Computed values

Q: What does r2SCAN+rVV10 give for SrGa₂Bi₂ (P2/m, no. 10)?
A: The formation energy is -0.4 eV per atom.

Q: What does r2SCAN+rVV10 give for Cs₂KInCl₆ (Fm3̄m, no. 225)?
A: The formation energy is -2.1 eV per atom.

Task: estimate the r²SCAN result for Ti₂Mo₄Si₅ (Ibam, no. 72).
Answer: formation energy -0.6 eV per atom

Task: estimate the r2SCAN+rVV10 result for Ba2Cd2P3 (C2/m).
Answer: formation energy -0.9 eV per atom

Task: estimate the r²SCAN result for YHfZr₂N₄ (R3m, no. 160).
Answer: formation energy -1.9 eV per atom

Task: estimate the r²SCAN result for DyErO2Te (P21/m).
Answer: formation energy -3.3 eV per atom

Q: What does r2SCAN+U give for FeInO₃ (Pnma, no. 62)?
A: The formation energy is -1.8 eV per atom.

Experiment gives TiNi (phase not stated) a formation enthalpy of -67.8 kJ/mol, or -0.351 eV/atom.
Task: estimate the r²SCAN result for nitinol (TiNi) (I4/mmm, no. 139).
Answer: formation energy -0.4 eV per atom

Q: What does r²SCAN give for NdP₃O₉·3H₂O (P6̄, no. 174)?
A: The formation energy is -2.0 eV per atom.

Task: estimate the r2SCAN+U result for Cs₃Sr₂PuO₆ (C2/m, no. 12).
Answer: formation energy -2.5 eV per atom

Q: What does r²SCAN give for MgTaPd₁₄ (P4/mmm, no. 123)?
A: The formation energy is -0.3 eV per atom.

Task: estimate the r2SCAN+rVV10 result for AuBr2Cl (P21/c).
Answer: formation energy -0.3 eV per atom

Q: What does r2SCAN+rVV10 give for KSrCu₂Cl₆ (P1̄, no. 2)?
A: The formation energy is -1.6 eV per atom.

Task: estimate the r²SCAN result for Ca2MgSn5 (Pbam).
Answer: formation energy -0.4 eV per atom

Q: What does r²SCAN give for CsCO₂N₄ (P1̄, no. 2)?
A: The formation energy is -0.2 eV per atom.

Task: estimate the r²SCAN result for Rb₂Zn₃BeF₁₂ (R3̄m, no. 166).
Answer: formation energy -2.5 eV per atom

Task: estimate the r²SCAN result for LaSc3Pt2 (Pmc21).
Answer: formation energy -1.0 eV per atom

Task: estimate the r²SCAN result for Ac₂TiVS₆ (P2₁/c, no. 14).
Answer: formation energy -2.0 eV per atom

Q: What does r²SCAN give for Ti₃Rh₂Si₃ (Cmcm, no. 63)?
A: The formation energy is -0.9 eV per atom.

Q: What does r²SCAN give for Hf₃Ni₄P₄ (Immm, no. 71)?
A: The formation energy is -1.0 eV per atom.

In the lab, Rb2S (Fm-3m) shows a formation enthalpy of -348.3 kJ/mol (298 K).
Q: What does r2SCAN+rVV10 give for rubidium sulfide (Rb₂S) (Pnma, no. 62)?
A: The formation energy is -1.2 eV per atom.

Q: What does r²SCAN give for VRh₂Ir₈ (C2/m, no. 12)?
A: The formation energy is -0.2 eV per atom.

Q: What does r²SCAN give for Y₂Fe₂Si₂C (C2/m, no. 12)?
A: The formation energy is -0.6 eV per atom.

Q: What does r²SCAN give for K₃Tl₃ZrO₈ (R3̄m, no. 166)?
A: The formation energy is -1.6 eV per atom.

Task: estimate the r²SCAN result for SrFeZnGa2 (P4/mmm).
Answer: formation energy -0.3 eV per atom

As measured, CaCO3 (trigonal, R-3c) has a formation enthalpy of -1207 kJ/mol.
Q: What does r²SCAN give for calcium carbonate (CaCO₃) (P2₁, no. 4)?
A: The formation energy is -2.4 eV per atom.

Q: What does r²SCAN give for EuPdPb₂ (Cmcm, no. 63)?
A: The formation energy is -0.6 eV per atom.

Q: What does r2SCAN+rVV10 give for CaLaBr₄ (C2/c, no. 15)?
A: The formation energy is -2.2 eV per atom.

Task: estimate the r²SCAN result for Ca₂Co₂CP₂ (C2/m, no. 12).
Answer: formation energy -0.7 eV per atom

Q: What does r²SCAN give for EuPS₃ (P2₁/c, no. 14)?
A: The formation energy is -1.3 eV per atom.

Q: What does r2SCAN+rVV10 give for zinc hydrazinecarboxylate (ZnC₂O₄N₄H₆) (Pc, no. 7)?
A: The formation energy is -0.7 eV per atom.

In experiments on CrF3 (R-3c), the formation enthalpy is -277 kcal/mol (298 K).
Task: estimate the r2SCAN+U+rVV10 result for CrF3 (C2/m).
Answer: formation energy -2.9 eV per atom